Computed values

| Crystal | Case | Method | Minimum B-Ta distance between adsorbate B and surface Ta [angstrom] | Minimum H-Ta distance between adsorbate H and surface Ta [angstrom] |
|---|---|---|---|---|
| B₂H₆ on the bare tantalum (110) surface | coverage 0.81 per nm², reacted: split into 2 × BH2 (on Ta) and 2 × H (on Ta), 4 B-H bonds opened | r2SCAN+rVV10 | 2.28 | 1.95 |